Computed values

Crystal & Space group & Theory & Remark & Result \\
\hline
La$_{5}$Ge$_{5}$Si$_{2}$ & C2/m & DFT (r2SCAN) & - & La 5d contribution to N(E$_{F}$) in states per eV per La atom 0.51; La 4f contribution to N(E$_{F}$) in states per eV per La atom 0.094; Ge 4s contribution to N(E$_{F}$) in states per eV per Ge atom 0.031; Ge 4p contribution to N(E$_{F}$) in states per eV per Ge atom 0.27; Si 3p contribution to N(E$_{F}$) in states per eV per Si atom 0.17 \\
Rb$_{3}$Cr$_{2}$NpSe$_{6}$ & C2/m & r²SCAN+rVV10 & - & Rb 4p orbital occupancy per atom 6.0; centroid of the occupied Rb 4p PDOS (E$_{VBM}$ = 0) -12.11 eV; Cr 3d orbital occupancy per atom 4.7; centroid of the occupied Cr 3d PDOS (E$_{VBM}$ = 0) -2.63 eV; Np 6d orbital occupancy per atom 2.0; Np 5f orbital occupancy per atom 4.2 \\
RhSbSe & Pmn2$_{1}$ & DFT (r2SCAN) & - & calculated energy gap 0.00 eV \\
AgZn$_{2}$Cl$_{5}$ & Cmcm & r²SCAN+rVV10 shifted to the HSE06 gap & - & refractive index extrapolated to infinite wavelength 1.76; electronic dielectric constant 3.09; RI at 589 nm 1.79; Δn (long-wavelength limit) 0.051; birefringence at a wavelength of 589 nm 0.057; Abbe no. 37 \\
Ba$_{2}$CrO$_{5}$ & C2/m & DFT (r2SCAN) & - & Cr-site V$_{zz}$ -0.90 ×10²¹ V/m²; Cr quadrupolar asymmetry parameter η$_{Q}$ 0.35; absolute value of eQV_zz/h at the chromium nucleus 3.25 MHz; highest Cr NQR frequency 1.66 MHz \\
SrCa8Ir2 & C2/m & DFT (r2SCAN) & metallic, and in good metals electrons carry most of the heat & Pugh ratio (K/G) 2.02; longitudinal speed of sound 3.11 km/s; transverse sound velocity 1.70 km/s; average elastic wave velocity v$_{m}$ 1.90 km/s; θ$_{Debye}$ 173 K; κ$_{ph}$,min 0.34 W m-1 K-1 \\
SrCa$_{2}$PuO$_{6}$ & R3 & DFT (r2SCAN) & - & ab-plane hole mass 44 mₑ; hole mass parallel to the c-axis 20 mₑ \\
UPuCl6 & R-3 & hybrid DFT (HSE06) & - & maximum magnitude of the atomic-sphere moment μ(Pu) 4.73 Bohr magnetons; maximum magnitude of the atomic-sphere moment μ(U) 2.72 Bohr magnetons \\
Cu$_{2}$MnGaS$_{4}$ & I$\bar{4}$2m & DFT (r2SCAN) & - & net magnetic moment μ 0.50 μ_B/atom \\
CaLaRh$_{5}$As$_{2}$ & P4/mmm & DFT (r2SCAN) & - & As 4s orbital occupancy per atom 1.6; centroid of the occupied As 4s PDOS (E$_{F}$ = 0) -12.28 eV; As 4p orbital occupancy per atom 3.5; centroid of the occupied As 4p PDOS (E$_{F}$ = 0) -4.64 eV \\
KNaGeF$_{6}$ & Pnma & DFT (r2SCAN) & - & volume per atom 14.3 Å³ per atom \\
Ce$_{2}$PuSb$_{2}$N$_{2}$ & C2/m & DFT (r2SCAN) & - & energy above the ground-state hull 16 meV per atom; cohesive energy E$_{c}$ 5.07 eV/atom; density ρ 8.19 g/cm3; E$_{form}$ (SOC) -1.404 eV/atom \\